1. gas-phase dissociative electron attachment e⁻ + ZrCpF → ZrCp⁻ + F: B2GP-PLYP-D3(BJ)//ωB97X-D3(BJ) (remark: not checked against measurements) thermochemical threshold energy at 0 K 6.37 eV
2. gas-phase dissociative ionization e⁻ + NbEtCl4 → NbCl4 + C2H5⁺ + 2 e⁻: ωB97M-V//ωB97X-D3(BJ) (remark: not checked against measurements) thermochemical threshold energy at 0 K 9.47 eV
3. the gas-phase dissociative electron attachment e⁻ + Nb(OEt)2 → Nb(OEt)⁻ + OEt: PBE0-D3(BJ)//ωB97X-D3(BJ) (remark: not checked against measurements; a structure keeps a stray imaginary mode) thermochemical threshold energy at 0 K 4.46 eV
4. the gas-phase dissociative electron attachment e⁻ + Zr(NMe2)2 → Zr(NMe2) + NMe2⁻: r2SCAN-D4//ωB97X-D3(BJ) (remark: not checked against measurements; a ground state's spin is unsure) thermochemical threshold energy at 0 K 3.43 eV
5. gas-phase ion-pair formation e⁻ + MoO2Cl(NEt2) → MoO2Cl⁻ + NEt2⁺ (rearranged) + e⁻: ωB97M-V//ωB97X-D3(BJ) (remark: not checked against measurements; a ground state's spin is unsure) thermochemical threshold energy at 0 K 6.08 eV
6. the gas-phase dissociative electron attachment e⁻ + GeMe3(SiCl3) → GeMe2(SiCl3) + CH3⁻: PBE0-D3(BJ)//ωB97X-D3(BJ) (remark: not checked against measurements) thermochemical threshold energy at 0 K 3.32 eV
7. electron attachment to an isolated AlH(OH)₂ molecule with dissociation into neutral AlH(OH) and the OH⁻ anion: ωB97M-V//ωB97X-D3(BJ) (remark: not checked against measurements) thermochemical threshold energy at 0 K 3.88 eV
8. gas-phase EI fragmentation pathway WH₂F + e⁻ → WHF + H⁺ + 2e⁻: ωB97M-V//ωB97X-D3(BJ) (remark: not checked against measurements) thermochemical threshold energy at 0 K 16.52 eV